{"formula": "Ni2SeS", "sg": "P-6m2", "xc": "RPBE", "N(E) within ~0.2 eV of E_F [states/eV per atom]": 0.682, "mean magnitude of the group velocity on the Fermi surface [10⁵ m/s]": 3.485}
{"formula": "(001) Zr2TiN3 surface", "sg": "I4/mmm, #139", "case": "13.5 Å film", "xc": "r²SCAN+rVV10", "N(E) within ~0.2 eV of E_F [states/eV per atom]": 0.364}
{"formula": "(110) NaAuPb surface", "sg": "Fmmm, #69", "case": "9.8 Å film", "xc": "optB88-vdW", "N(E) within ~0.2 eV of E_F [states/eV per atom]": 0.301}
{"formula": "(010) WRuO4 surface", "sg": "Cmmm, #65", "case": "13.7 Å film", "xc": "DFT-PBEsol", "N(E) within ~0.2 eV of E_F [states/eV per atom]": 0.436}